Zr2InN (P63/mmc) by mBEEF => computed VBM–CBM gap 0.00 eV
NbW<sub>4</sub>CrN<sub>6</sub> (P-6m2, No. 187), spins ferromagnetic by PBEsol => E<sub>f</sub> -0.52 eV/atom